{"formula": "C2H6P10S2", "sg": "P-1", "xc": "rVV10", "volumetric mass density [g cm⁻³]": 2.151, "average nearest-neighbor distance ⟨d_NN⟩ [Å]": 1.716, "a-axis lattice constant [Å]": 5.972, "cell length b [Å]": 6.182, "cell length c [Å]": 9.493, "average P-site bond length (first coordination sphere) [Å]": 1.934}
{"formula": "UV2", "sg": "Fd-3m", "xc": "DFT-PBEsol", "formation energy from the elements [eV/atom]": 0.20}
{"formula": "Fe7Co2", "sg": "P-3m1", "case": "under biaxial strain of +0.5% in the (0001) plane", "xc": "DFT-PBEsol", "ε_zz (z normal to the (0001) plane) [%]": -0.296}
{"formula": "Co3Al2", "sg": "R-3m", "case": "-1.6% strain applied along the [0001] axis", "xc": "DFT-r2SCAN", "net magnetic moment μ [μB per atom]": 0.67}